According to r2SCAN on r2SCAN+rVV10 geometries, a free-standing (110) film of 8 cation layers cut from cubic (fluorite, Fm-3m) CeO2 (with 4 H2O taken up on each face per 42 Å² cell) (remark: not checked against measurements; sensitive to the arrangement of H) has an absolute electrostatic potential energy difference between the vacuum regions on either side of the slab of 0.00 eV.